Computed values

Crystal; Case; Method; Remark; Result
the reaction Ir(hfac)(CO)2* → Ir(hfac)(CO)* + CO* on Ir(111) precovered with 6.2 CH3 per nm²; 1.61 nm² cell, hfac: hexafluoroacetylacetonate; harmonic transition-state theory on RPBE//rev-vdW-DF2; "may be too fast, as any rise to the separated fragments isn't counted; the reactant is unbound in this method, so this means little"; "log10 k_fwd (s⁻¹) at 200 °C 10.1; log10 k_fwd (s⁻¹) at 300 °C 10.6; log10 k_fwd (s⁻¹) at 400 °C 11.0"
formation of Rh(1,5-COD)* and cyclo[CCHCHCHCH]* from Rh(cyclo[CCHCHCHCH])(1,5-COD)* on Rh(100); cod: 1,5-cyclooctadiene; harmonic transition-state theory on rev-vdW-DF2; "this method missed its lab check on barriers; an adsorbate's ring lies on the surface, and has nearly left its metal"; "log10 k_fwd (s⁻¹) at 200 °C 5.7; log10 k_fwd (s⁻¹) at 300 °C 7.0; log10 k_fwd (s⁻¹) at 400 °C 7.9"
dissociation of adsorbed Ta(CH3)(NH3)Cl2 to adsorbed Ta(NH3)Cl2 and CH3 on N-terminated ε-TaN(10-11); -; harmonic transition-state theory on r²SCAN+rVV10//rev-vdW-DF2; the same calculation in rev-vdW-DF2 missed its lab check on barriers; "log10 k_fwd (s⁻¹) at 200 °C 7.1; log10 k_fwd (s⁻¹) at 300 °C 8.3; log10 k_fwd (s⁻¹) at 400 °C 9.1"
elementary reaction ZrF4(ads) + AlH2(ads) → AlH2F(ads) + ZrF3(ads) on the Al-terminated (110) surface of ZrAl3 (D0_23); -; harmonic transition-state theory on RPBE//rev-vdW-DF2; -; "200 °C forward rate constant per site at unit coverages, log10(k/s⁻¹) 6.3; 300 °C forward rate constant per site at unit coverages, log10(k/s⁻¹) 7.5; 400 °C forward rate constant per site at unit coverages, log10(k/s⁻¹) 8.4; log10 of the reverse reaction rate per site in s⁻¹ at unit coverages and 300 °C 9.7"
CH3CH2CH2CH(ads) → CH3CH2CH2C(ads) + H(ads) on CoSi2(110) with mixed Co/Si termination; -; harmonic transition-state theory on r²SCAN+rVV10//rev-vdW-DF2; the same calculation in rev-vdW-DF2 missed its lab check on barriers; "log10 k_fwd (s⁻¹) at 200 °C -0.2; log10 k_fwd (s⁻¹) at 300 °C 2.2; log10 k_fwd (s⁻¹) at 400 °C 3.9; log10 of the reverse reaction rate per site in s⁻¹ at unit coverages and 300 °C 3.1"
reaction Ru(cyclo[C(CH2CH2)CHCHCHCH])(dmpd)* → Ru(dmpd)* + cyclo[C(CH2CH2)CHCHCHCH]* on Ru(10-11); dmpd: 2,4-dimethylpentadienyl; harmonic transition-state theory on rev-vdW-DF2; "this method missed its lab check on barriers; an adsorbate's ring lies on the surface, and has nearly left its metal"; "log10 k_fwd (s⁻¹) at 200 °C 10.0; log10 k_fwd (s⁻¹) at 300 °C 10.5; log10 k_fwd (s⁻¹) at 400 °C 10.9"
reaction Al(iPr-amd)(CH3)2* → Al(CH3)2* + iPr-amd* on Al/Cu-terminated θ-CuAl2(101); iPr-amd: N,N'-diisopropylacetamidinate; harmonic transition-state theory on rev-vdW-DF2; this method missed its lab check on barriers; "log10 k_fwd (s⁻¹) at 200 °C 10.9; log10 k_fwd (s⁻¹) at 300 °C 11.2; log10 k_fwd (s⁻¹) at 400 °C 11.5; log10 of the reverse reaction rate per site in s⁻¹ at unit coverages and 300 °C 8.0; log10 of the reactive sticking coefficient at 300 °C -0.9"
SiBrI2* dissociation into SiBrI* + I* on ScSi(010) (Sc/Si termination, c < a < b setting); -; harmonic transition-state theory on RPBE//rev-vdW-DF2; further bonds break past the saddle; "log10 k_fwd (s⁻¹) at 200 °C 11.7; log10 k_fwd (s⁻¹) at 300 °C 11.8; log10 k_fwd (s⁻¹) at 400 °C 11.9; log10 of the reverse reaction rate per site in s⁻¹ at unit coverages and 300 °C 1.3"
cyclo[C(CH3)(SiH)CHCHCHCH]* → cyclo[C(CH3)(Si)CHCHCHCH]* + H* on the Si-terminated ZrSi2(021) surface (axes c < a < b); -; harmonic transition-state theory on r²SCAN+rVV10//rev-vdW-DF2; the same calculation in rev-vdW-DF2 missed its lab check on barriers; "log10 k_fwd (s⁻¹) at 200 °C 10.9; log10 k_fwd (s⁻¹) at 300 °C 11.7; log10 k_fwd (s⁻¹) at 400 °C 12.2; log10 of the reverse reaction rate per site in s⁻¹ at unit coverages and 300 °C 4.8"
surface reaction SiH4* → SiH3* + H* on CsCl-type RuSi (110), Ru/Si-terminated, carrying 14.4 Si per nm² beforehand; 0.97 nm² cell; harmonic transition-state theory on RPBE//rev-vdW-DF2; the surface itself rearranges; "log10 k_fwd (s⁻¹) at 200 °C 1.2; log10 k_fwd (s⁻¹) at 300 °C 3.0; log10 k_fwd (s⁻¹) at 400 °C 4.2; log10 of the reverse reaction rate per site in s⁻¹ at unit coverages and 300 °C -0.4; log10 of the reactive sticking coefficient at 300 °C -11.9"
CH3CH(CH3)O(ads) → CH3CHCH3(ads) + O(ads) on Ti5Si3(0001) with mixed Si/Ti termination; -; harmonic transition-state theory on RPBE//rev-vdW-DF2; the program warned about an electronic state; "log10 k_fwd (s⁻¹) at 200 °C 8.3; log10 k_fwd (s⁻¹) at 300 °C 9.4; log10 k_fwd (s⁻¹) at 400 °C 10.1"
reaction CH3* → CH2* + H* on Si-terminated tetragonal MoSi2(112) precovered with 6.5 CH3 per nm²; 1.24 nm² cell; harmonic transition-state theory on r²SCAN+rVV10//rev-vdW-DF2; "the same calculation in rev-vdW-DF2 missed its lab check on clean surfaces' barriers; the surface itself rearranges; the layer rearranges into a higher form than its reference, and a lower one may exist; the layer has a lower arrangement that the search missed; may include a further rebuilding of the surface"; "log10 k_fwd (s⁻¹) at 200 °C 10.5; log10 k_fwd (s⁻¹) at 300 °C 10.8; log10 k_fwd (s⁻¹) at 400 °C 11.1"